[PBEsol] LaLuO₃(112̄0) [P3m1], t_film = 5.6 Å (remark: doubtful: it includes the strain energy of another functional's geometry): surface energy σ = 1.3 J m-2
[PBEsol] HfZrCN(110) [P4/mmm], t_film = 9.2 Å (remark: doubtful: it includes the strain energy of another functional's geometry): surface energy σ = 1.7 J m-2
[PET-OMat-S (machine-learned potential)] FeSi-type RuSi [P213], (001) surface, 4.7 Å film: surface energy σ = 2.0 J m-2
[LDA] W₆C₅(110) [C2/m], t_film = 8.7 Å (remark: doubtful: it includes the strain energy of another functional's geometry): surface energy σ = 2.6 J m-2
[MACE-MPA-0 (machine-learned potential)] ZrTiN₂(110) [P4/mmm], t_film = 8.8 Å: surface energy σ = 1.3 J m-2
[PBEsol] Cd3ZnS2Se2 [Cm], (010) surface, 10.3 Å film: surface energy σ = 0.3 J m-2
[PBEsol] TaSiC2 [P3m1], (11-20) surface, 9.7 Å film (remark: doubtful: it includes the strain energy of another functional's geometry): surface energy σ = 2.1 J m-2
[LDA] PbZrS₃(010) [Pnma], t_film = 5.6 Å: surface energy σ = 0.8 J m-2
[PBE+D3] SnPbGe₂(112̄0) [P3m1], t_film = 8.9 Å: surface energy σ = 0.6 J m-2
[PBEsol] Ni₂AgSn(110) [Fm3̄m], t_film = 4.3 Å: surface energy σ = 1.2 J m-2
[AM05] ZrGe [Pnma], (100) surface, 14.2 Å film (remark: doubtful: it includes the strain energy of another functional's geometry): surface energy σ = 2.2 J m-2
[PBEsol] rock-salt TiN [Fm-3m], (001) surface, 4.2 Å film: surface energy σ = 1.6 J m-2